Calculated properties

Within r2SCAN, ZrGa2 (Cmcm) is found to have a density of 6.99 g/cm³, a cohesive energy of 4.28 eV/atom and a states at Fermi level of 0.47 per eV per atom.
Within VASP (PBEsol with hybrid band edges), c-GaN with 10^15.2 cm⁻³ of Be incorporated during growth (800 °C, anion share 1, 10^0 bar hydrogen) and a subsequent anneal at 800 °C (remark: hydrogen from H2 or its compound with the anion, whichever gives it the lower chemical potential) is found to have an acceptor level of 0.127 eV.